Calculated properties

Task: estimate the vdW-DF3-opt1 result for WRu2Zn in No. 225 (P = 2.5 GPa) (remark: without LO-TO splitting).
Answer: highest zone-center phonon 247 cm-1

Q: What does PBEsol give for beta-Ga2O3 ((001) plane strained biaxially by -1%) (remark: without LO-TO splitting)?
A: The highest zone-center phonon is 740 cm-1.
In the lab, unstrained Ga2O3 (β, C2/m) shows a highest zone-centre phonon of 766.7 cm⁻¹ (298 K, Ag(10), highest Raman-active mode).

Q: What does PBEsol give for In3GaS3Se3 in R3 (-3% biaxial strain in the (0001) plane) (remark: without LO-TO splitting)?
A: The highest zone-center phonon is 302 cm-1.

Q: What does r²SCAN give for YScOSe2 in No. 129 (remark: without LO-TO splitting)?
A: The highest zone-center phonon is 532 cm-1.

Q: What does PET-OMAD-S (machine-learned potential) give for W2B in No. 140 (ε_[100] = +1.5%, uniaxial) (remark: without LO-TO splitting)?
A: The highest zone-center phonon is 554 cm-1.

Q: What does WC give for Zn3Se2Te in Imm2 (remark: without LO-TO splitting)?
A: The highest zone-center phonon is 244 cm-1.

Q: What does HISS give for AgTi4 in I4/mmm (remark: without LO-TO splitting)?
A: The highest zone-center phonon is 278 cm-1.

Q: What does HSE06 give for ZrGe in No. 63 ((001) plane strained biaxially by +3%) (remark: without LO-TO splitting)?
A: The highest zone-center phonon is 248 cm-1.

Task: estimate the Stillinger-Weber (force field) result for Zn5S2Se2Te in No. 160 ((10-10) plane strained biaxially by +1.5%) (remark: without LO-TO splitting).
Answer: highest zone-center phonon 425 cm-1

Q: What does PBEsol give for V3Cu in Cmmm (at 5 GPa) (remark: without LO-TO splitting)?
A: The highest zone-center phonon is 299 cm-1.

Q: What does r²SCAN give for Na3AsS4 in Pmn21 (remark: without LO-TO splitting)?
A: The highest zone-center phonon is 421 cm-1.

Task: estimate the LDA result for Ga3NAs2 in No. 156 ((10-10) plane strained biaxially by +2.4%) (remark: without LO-TO splitting).
Answer: highest zone-center phonon 557 cm-1